Na2MnSiSe4 in P-4
functional: HSE06 hybrid DFT
net magnetic moment: 0.00 μB/atom

FeGe2F6 in P-1, -3% biaxial strain parallel to (001)
functional: LDA+U
largest spin moment on one atom: 3.636 μB

In2PbFeCl6 in R-3, -1.6% uniaxial strain along [11-20]
functional: PBEsol+DMFT
largest lasting moment of a d shell in the paramagnet: 3.833 μB
largest instantaneous moment of a d shell: 3.856 μB

ordered Hf0.5Zr0.5Ti2MoC3 in Pm
functional: DFT (PBEsol)
computed band gap: 0.00 eV